Crystal, Symmetry, System, Method, Remark, Relative energy vs. FM start [meV per V atom]
Zr2VAl3, No. 166, spins antiparallel between neighbouring (10-11) planes, r²SCAN, doubtful: it includes the strain energy of another functional's geometry, -30.23
BaVSSe2, No. 38, spin-paired calculation, vdW-DF-cx, doubtful: it includes the strain energy of another functional's geometry, 39.56
Ta5VPt2, No. 115, spins antiparallel between neighbouring (001) planes, TM, doubtful: it includes the strain energy of another functional's geometry, 19.67
VPt2S2Se4, P-3m1, spins alternating (10-10) planes, TM, doubtful: it includes the strain energy of another functional's geometry, 36.55